{"formula": "clean Mo(110) surface", "case": "surface Mo atom (bonded to 10 Mo, and to C of the adsorbate; level with the adsorbate-free surface's top heavy atom) beside intact adsorbed HCOOH, θ = 0.89 nm⁻²", "xc": "RPBE ΔSCF on r2SCAN+rVV10 geometries", "core-level Mo 3d5/2 binding energy (from the Fermi level, calibrated to one measured line) [eV]": 227.58, "core-level Mo 3d5/2 binding-energy shift (relative to the substrate's own line) [eV]": -0.31}